{"compound": "fluorinated wurtzite ZnO(101̄0) (F coverage 11.9 nm⁻²)", "system": "surface Zn atom (bonded to O and 2 F, and to Cl of the adsorbate; 1.3 Å below the adsorbate-free surface's top heavy atom) beside reacted SiCl4 (split into Cl3Si (on O) and Cl (on Zn)), adsorbed at an areal density of 0.75/nm²", "method": "r2SCAN on r2SCAN+rVV10 geometries", "remark": "the surface is metastable, as it has a lower form; other products may be lower", "Bader charge of Zn (ground state) [e]": 1.35, "Bader charge of Zn (with the core hole, counting its charge) [e]": 1.94}
{"compound": "sphalerite (ZnS)", "system": "Ge substitutional on Zn (Ge_Zn), charge +2, atom: Zn with 4 S at 2.30 to 2.46 Å, 3.9 Å from the defect", "method": "DFT-r2SCAN", "Bader charge of Zn (ground state) [e]": 0.95, "change in the Bader charge of Zn (from the perfect crystal) [e]": 0.00}